compound; symmetry; system; method; remark; result
rhombohedral ordered Mg0.5Zn0.5In; R-3m, no. 166; -; PET-MAD-S 1.6 (machine-learned potential); -; V/N 21.6 Å³ per atom
MoReS4; -; sheet; r²SCAN; -; "length of lattice vector b 5.569 Å; mean nearest-neighbour (NN) spacing 2.386 Å"
rhombohedral PbCaLi2Cl6; R3, no. 146; -1.5% axial strain in the [0001] direction; r²SCAN; doubtful; harmonic mean of the directional hole effective masses 2.730 m_0
VReFe4; F-43m; -1% biaxial strain in the (001) plane; PBEsol+DMFT; -; "largest persistent d-electron local moment in the paramagnet 0.615 μB; largest instantaneous d-electron local moment 1.893 μB; ratio of the quasiparticle effective mass to the band mass 1.711"
triclinic CdMg5S2Se4; P1, no. 1; -; LDA; -; harmonic mean of the directional hole effective masses 0.494 m_0
trigonal ScLuTe2; P-3m1, no. 164; -; LDA; -; electronic DOS in a window of about ±0.4 eV centered on the Fermi energy 0.535 states/eV per atom
Ag2MgSiS4; Pmn21; -; PET-OMAD-S (machine-learned potential); -; lowest q = 0 optical phonon frequency ν_opt (minus sign if imaginary) 34.27 cm-1
trigonal CrIrTlO6; P312, no. 149; -; SevenNet-0 (machine-learned potential); -; lowest q = 0 optical phonon frequency ν_opt (minus sign if imaginary) 66.48 cm-1